First-principles data

## α-quartz GeO2 (P3121, No. 152), F atom occupying an O lattice site, charge 0, spin 1/2, about C1 symmetry, nucleus: Ge with 3 O at 1.77 to 1.78 Å, with the most spin
PBEsol on HSE06 geometries results
remark: this charge is never the stable one
e²qQ/h of ⁷³Ge: -14.7 MHz
Voronoi spin population of the atom: 0.415 electrons